Simulation summary

At the transition-state theory on rev-vdW-DF2//r²SCAN+rVV10 level, the reaction Zr-O-H* + InMe3 → Zr-O-InMe2* + CH4 (next cycle's ligand exchange; following O-H* + ZrCl4 → O-ZrCl3* + HCl and then O-ZrCl3* + H2O → O-ZrCl2(OH)* + HCl and then O-ZrCl2(OH)* + H2O → O-ZrCl(OH)2* + HCl and then O-ZrCl(OH)2* + H2O → O-Zr(OH)3* + HCl; the grafted Zr is bonded to one O and one OH of the surface) on α-cristobalite SiO2(101) with 4.9 single silanols per nm² (1.63 nm² cell) (remark: r2SCAN+rVV10 missed its lab check on barriers) shows a log10 of the rate of crossing the barrier in s⁻¹ (from the gas at 1 Torr, per free site, 100 °C) of 2.9, a log10 of the rate of crossing the barrier in s⁻¹ (from the gas at 1 Torr, per free site, 200 °C) of 2.1, a log10 of the rate of crossing the barrier in s⁻¹ (from the gas at 1 Torr, per free site, 300 °C) of 1.6, a log10 of the rate of crossing the barrier in s⁻¹ (from the gas at 1 Torr, per free site, 400 °C) of 1.2, a log10 of the rate constant of crossing the barrier in s⁻¹ (from the adsorbed state, 100 °C) of 5.9 and a log10 of the rate constant of crossing the barrier in s⁻¹ (from the adsorbed state, 200 °C) of 7.0.